Formula	Symmetry	Method	Remark	Result
tetragonal BaFe₂Si₂	I4/mmm	r2SCAN meta-GGA	-	N(EF) 0.36 per eV per atom
Ca2Ge2Bi	P4/mbm	r2SCAN+rVV10	-	elastic stiffness C11 97.0 GPa; elastic stiffness C12 47.4 GPa; elastic stiffness C13 20.9 GPa; elastic stiffness C33 103 GPa; elastic stiffness C44 25.6 GPa; elastic stiffness C66 30.3 GPa
orthorhombic arsenic triselenide (As₂Se₃)	Pnma	r2SCAN+rVV10	-	occupation n_4s per As atom 1.9; occupied As 4s band center relative to the valence band maximum -10.28 eV; occupation n_4p per As atom 2.8; occupation n_4p per Se atom 4.3; occupied Se 4p band center relative to the valence band maximum -2.64 eV
Y7PBr12	R-3	r2SCAN+rVV10	-	principal EFG component Vzz at the P site 0.28 ×10²¹ V/m²; EFG asymmetry parameter η at the P site 0.00
rhombohedral La₄Y₃ScSe₈	R3̄m	r2SCAN+rVV10	-	occupation n_5d per La atom 2.2; occupation n_4f per La atom 0.2; barycentre of the filled part of the La 4f band referenced to the Fermi energy -2.24 eV; occupation n_4d per Y atom 2.1; occupation n_3d per Sc atom 1.8; barycentre of the filled part of the Sc 3d band referenced to the Fermi energy -3.03 eV
orthorhombic ordered MoAs₀.₅P₀.₅	Imm2	r2SCAN meta-GGA	-	B0 212 GPa
monoclinic Mn₃Pd₂Au₆	C2/m	r2SCAN meta-GGA	-	Fermi-level DOS projected onto Mn 3d orbitals (per eV per Mn atom) 0.19; Fermi-level DOS projected onto Pd 4d orbitals (per eV per Pd atom) 0.20; Fermi-level DOS projected onto Au 5d orbitals (per eV per Au atom) 0.054
monoclinic RbHgInBr₄	C2/m	r2SCAN+rVV10	-	In quadrupolar coupling constant CQ (absolute value) 46.9 MHz; position of the highest-frequency peak in the indium NQR spectrum 7.43 MHz
VAs	Cmcm	r2SCAN meta-GGA	-	N(EF) 0.29 per eV per atom
hexagonal ReBe₂	P6₃/mmc	r2SCAN meta-GGA	-	interband ε2 at 0.5 eV 63; interband ε2 at 0.75 eV 41; interband ε2 at 1 eV 37; interband ε2 at 1.25 eV 31; interband ε2 at 1.5 eV 32; interband ε2 at 2 eV 25
Cs2KPuCl6	P21/c	r2SCAN+U	-	first-neighbor distance r(Pu–Cl) 2.72 angstrom; first-neighbor distance r(K–Cl) 3.05 angstrom; first-neighbor distance r(Cs–Cl) 3.51 angstrom
monoclinic VTeSe	C2/m	r2SCAN+rVV10	-	first-neighbor distance r(V–Se) 2.46 angstrom; first-neighbor distance r(V–Te) 2.76 angstrom
Tl3CdNp2O9	P-3m1	r2SCAN+U	-	heat of formation -1.96 eV/atom
tetragonal Na₂ClF	P4/nmm	HSE06 hybrid DFT	-	calculated direct band gap 6.48 eV; calculated Eg (with SOC) 6.43 eV
orthorhombic Y₂Rh₂ZnAl	Ibam	r2SCAN meta-GGA	metallic, and in good metals electrons carry most of the heat	Pugh ratio (K/G) 3.83; longitudinal wave velocity 4.46 km/s; transverse acoustic velocity 1.96 km/s; Debye sound velocity vD 2.22 km/s; T_Debye 246 K; minimum phonon thermal conductivity 0.65 W/m·K
monoclinic CaCu₃(P₂O₇)₂	P2₁/c	r2SCAN+U	-	VBM offset between the two spin channels 0.11 eV; opposite-spin conduction band edge above the CBM 0.44 eV
Ba2PuO2(PO4)2	C2/m	r2SCAN+U	-	occupation n_5p per Ba atom 5.9; occupied Ba 5p band center relative to the valence band maximum -10.21 eV; occupation n_6d per Pu atom 1.6; occupied Pu 6d band center relative to the valence band maximum -3.90 eV; occupation n_5f per Pu atom 4.8; occupied Pu 5f band center relative to the valence band maximum -1.87 eV
monoclinic Sc₆As₃Se₂S	C2/m	r2SCAN meta-GGA	-	B0 90 GPa
tetragonal Pd₃Al	I4/mcm	r2SCAN meta-GGA	-	modulus of elasticity in shear 49.3 GPa; Young's modulus 135 GPa; Poisson's ratio σ 0.37; density 9.88 g/cm^3; K 175 GPa; A^U 1.2
triclinic C₉H₉BrCuN₅	P1̄	r2SCAN+rVV10	-	average Bader volume of Cu 13.6 Å^3; average Bader volume of C 9.7 Å^3; average Bader volume of N 12.9 Å^3; average Bader volume of H 6.1 Å^3; average Bader volume of Br 36.2 Å^3
orthorhombic Fe₅Ni₆Ga	Immm	r2SCAN meta-GGA	-	unscreened plasma frequency 5.52 eV; root-mean-square Fermi velocity 4.82 ×10⁵ m/s; ρλ 10.8 ×10⁻¹⁶ Ω m²; min. plasma freq. 5.40 eV; maximum Drude plasma frequency 5.74 eV; ρλ along the most favorable axis 9.71 ×10⁻¹⁶ Ω m²
cubic CsPdF₃	Pm3̄m	HSE06 hybrid DFT	-	calculated direct band gap 4.00 eV
monoclinic strontium tellurite (SrTeO₃)	C2	r2SCAN meta-GGA	-	heat of formation -2.10 eV/atom
monoclinic Ca₄In₃Ge₄	C2/m	r2SCAN meta-GGA	-	elastic stiffness C44 37.0 GPa; elastic stiffness C55 30.0 GPa; elastic stiffness C66 25.5 GPa; elastic stiffness C15 -3.5 GPa; elastic stiffness C25 3.9 GPa; elastic stiffness C35 1.7 GPa
monoclinic BaIn₂As₂	P2/m	r2SCAN+rVV10	-	density of states effective mass for electrons 0.13 m₀; effective density of states for electrons at T = 300 K 1.2e+18 cm^-3; energy of the next conduction band above the lowest one 0.23 eV; mh* 0.35 m₀; mh* (DOS) 0.46 m₀; VB effective density of states at 300 K 7.9e+18 cm^-3
monoclinic Ag₆SeS₂	C2/m	r2SCAN shifted to the HSE06 gap	-	b-axis refractive index at 589 nm 2.83; n(589 nm) for E ⊥ bc 3.56; index of refraction for c-polarized light (589 nm) 3.76
trigonal BiHgTeI	P3m1	r2SCAN+rVV10	-	first-neighbor distance r(Bi–Te) 3.03 angstrom; first-neighbor distance r(Bi–I) 3.27 angstrom; first-neighbor distance r(Hg–I) 3.60 angstrom
tetragonal TiRh₄Ga₃	P4/mmm	r2SCAN meta-GGA	-	reflectance at 450 nm 52 %; reflectance at 550 nm 53 %; reflectance at 633 nm 47 %; reflectance at 650 nm 46 %
monoclinic LiAg₂NpSe₄	P2/m	r2SCAN meta-GGA	-	magnetic moment 0.28 Bohr magnetons per atom
Sr3CaNb2O9	P21/c	r2SCAN + spin-orbit coupling	-	magnitude of the valence-band spin splitting 0.00 meV; spin-splitting parameter α of the valence band 0.00 eV Å; spin-orbit-induced spin splitting in the conduction band 0.00 meV; spin-splitting strength α in the conduction band 0.00 eV Å
GdAuAl4Ge2	R-3m	r2SCAN meta-GGA	-	N(EF) 0.19 per eV per atom
ScTa3Mn8	Cm	r2SCAN meta-GGA	-	closest Mn–Mn contact distance 2.38 angstrom; first-neighbor distance r(Ta–Mn) 2.80 angstrom; first-neighbor distance r(Sc–Mn) 2.84 angstrom